First-principles data

Task: estimate the DFT (PBE) result for orthorhombic PbSnSSe (Pmm2, No. 25).
Answer: heat of formation -0.5 eV/atom